DFT results

orthorhombic TiSi [Pnma], vacancy-assisted osmium migration, on Ti's site, paired with a vacancy of Ti, axes b < c < a by RPBE on r²SCAN geometries (remark: the same calculation in r2SCAN missed its lab check) => activation energy of diffusion at a fixed vacancy concentration 2.59 eV
hexagonal Ta2AlC [P6_3/mmc], vacancy-assisted niobium migration, on Al's site, paired with a vacancy of Al by optB86b-vdW on r²SCAN geometries (remark: the same calculation in r2SCAN missed its lab check) => activation energy of diffusion at a fixed vacancy concentration 1.27 eV
cubic RuAl [Pm-3m], vacancy-assisted potassium migration, on Ru's site, paired with a vacancy of Ru by RPBE on r²SCAN geometries (remark: the same calculation in r2SCAN missed its lab check; may not be converged with the cell's size; an upper bound) => activation energy of diffusion at a fixed vacancy concentration 1.66 eV
cubic ZrC [Fm-3m], vacancy-assisted silicon migration, on Zr's site, paired with a vacancy of Zr by optB86b-vdW on r²SCAN geometries (remark: the same calculation in r2SCAN missed its lab check; a lower path may be missing) => activation energy of diffusion at a fixed vacancy concentration 1.97 eV
hexagonal TiB2 [P6/mmm], vacancy-assisted potassium migration, on Ti's site, paired with a vacancy of Ti by DFT (r2SCAN) (remark: this method missed its lab check; may not be converged with the cell's size) => activation energy of diffusion at a fixed vacancy concentration 5.37 eV
Ni2Si [Pnma], Fe migration by the vacancy mechanism, on Ni's site, paired with a vacancy of Ni, axes b < a < c by RPBE on r²SCAN geometries (remark: the same calculation in r2SCAN missed its lab check) => activation energy of diffusion at a fixed vacancy concentration 1.07 eV
hexagonal TaN [P-62m], vacancy-assisted zinc migration, on Ta's site, paired with a vacancy of Ta by optB86b-vdW on r²SCAN geometries (remark: the same calculation in r2SCAN missed its lab check; may not be converged with the cell's size) => activation energy of diffusion at a fixed vacancy concentration 4.11 eV
orthorhombic ZrSi2 [Cmcm], vacancy-assisted indium migration, on Si's site, paired with a vacancy of Si, axes c < a < b by optB86b-vdW on r²SCAN geometries (remark: the same calculation in r2SCAN missed its lab check) => activation energy of diffusion at a fixed vacancy concentration 1.02 eV
tetragonal Ru2Al3 [I4/mmm], vacancy-assisted osmium migration, on Ru's site, paired with a vacancy of Ru by PBEsol on r²SCAN geometries (remark: the same calculation in r2SCAN missed its lab check; an upper bound) => activation energy of diffusion at a fixed vacancy concentration 3.06 eV
cubic RhAl [Pm-3m], vacancy-assisted lanthanum migration, on Rh's site, paired with a vacancy of Rh by DFT (r2SCAN) (remark: this method missed its lab check; may not be converged with the cell's size; an upper bound) => activation energy of diffusion at a fixed vacancy concentration 2.70 eV
trigonal Ni2Al3 [P-3m1], vacancy-assisted rhenium migration, on Al's site, paired with a vacancy of Al by DFT (r2SCAN) (remark: this method missed its lab check) => activation energy of diffusion at a fixed vacancy concentration 1.11 eV
hexagonal NbSi2 [P6_222], vacancy-assisted germanium migration, on Si's site, paired with a vacancy of Si by optB86b-vdW on r²SCAN geometries (remark: the same calculation in r2SCAN missed its lab check) => activation energy of diffusion at a fixed vacancy concentration 0.65 eV
NiSi2 [Fm-3m], Hf migration by the vacancy mechanism, on Ni's site, paired with a vacancy of Ni by DFT (r2SCAN) (remark: this method missed its lab check) => activation energy of diffusion at a fixed vacancy concentration 1.79 eV
tetragonal TiAlN2 [I4_1/amd], vacancy-mediated indium diffusion on the nitrogen sublattice, an ordered alloy by DFT (r2SCAN) (remark: this method missed its lab check; an upper bound) => activation energy of diffusion at a fixed vacancy concentration 1.78 eV
AuAl2 [Fm-3m], Bi migration by the vacancy mechanism, on Al's site, paired with a vacancy of Al by RPBE on r²SCAN geometries (remark: the same calculation in r2SCAN missed its lab check; an upper bound) => activation energy of diffusion at a fixed vacancy concentration 0.25 eV
cubic RuSi [Pm-3m], vacancy-assisted potassium migration, on Ru's site, paired with a vacancy of Ru by DFT (r2SCAN) (remark: this method missed its lab check; may not be converged with the cell's size; an upper bound) => activation energy of diffusion at a fixed vacancy concentration 2.60 eV